According to r2SCAN with HSE06's shift, non-crystalline HfO2-Y2O3 (molar ratio 94.2:5.8) (remark: a learned potential made the glass) has a computed Tauc band gap of 5.42 eV and a refractive index n at λ = 633 nm of 2.094.
At the r2SCAN with HSE06's shift level, amorphous Hf78Al22 oxynitride with 17% N (remark: a learned potential made the glass) shows a computed Tauc band gap of 4.15 eV and a refractive index n at λ = 633 nm of 2.153.
At the r2SCAN with HSE06's shift level, non-crystalline HfO2–La2O3–TiO2 (63.7 mol% HfO2, 25 mol% La2O3, 11.2 mol% TiO2) (remark: a learned potential made the glass) shows a computed Tauc band gap of 4.75 eV and a refractive index n at λ = 633 nm of 2.078.
At the r2SCAN with HSE06's shift level, non-crystalline Se38Te27Ge24Sn11 (remark: a learned potential made the glass; this method failed a lab check: Tauc gap, between like materials) shows a computed Tauc band gap of 0.677 eV.
At the r2SCAN with HSE06's shift level, non-crystalline TiO2–Ta2O5 (84.4 mol% TiO2, 15.6 mol% Ta2O5) (remark: a learned potential made the glass) shows a computed Tauc band gap of 4.13 eV and a refractive index n at λ = 633 nm of 2.345.
According to r2SCAN with HSE06's shift, non-crystalline S51Ge49 (remark: a learned potential made the glass; this method failed a lab check: Tauc gap, between like materials) has a computed Tauc band gap of 0.955 eV.
According to r2SCAN with HSE06's shift, non-crystalline Al2O3–TiO2 (44.9 mol% Al2O3, 55.1 mol% TiO2) (remark: a learned potential made the glass) has a computed Tauc band gap of 4.15 eV and a refractive index n at λ = 633 nm of 1.990.
According to r2SCAN with HSE06's shift, amorphous La54Ti46 oxide (remark: a learned potential made the glass) has a computed Tauc band gap of 4.54 eV and a refractive index n at λ = 633 nm of 2.145.
At the r2SCAN with HSE06's shift level, amorphous Sn52Ga27In11Zn10 oxide (remark: a learned potential made the glass) shows a computed Tauc band gap of 2.38 eV and a refractive index n at λ = 633 nm of 2.035.
At the r2SCAN with HSE06's shift level, non-crystalline Hf0.82Al0.13Y0.05O1.39N0.35 (remark: a learned potential made the glass) shows a computed Tauc band gap of 4.04 eV and a refractive index n at λ = 633 nm of 2.196.
According to r2SCAN with HSE06's shift, non-crystalline HfO2–BaO–TiO2–Al2O3 (51 mol% HfO2, 31.2 mol% BaO, 13.5 mol% TiO2, 4.2 mol% Al2O3) (remark: a learned potential made the glass) has a computed Tauc band gap of 4.76 eV and a refractive index n at λ = 633 nm of 1.955.
According to r2SCAN with HSE06's shift, non-crystalline Se82S13Sb5 (remark: a learned potential made the glass; this method failed a lab check: Tauc gap, between like materials) has a computed Tauc band gap of 1.51 eV.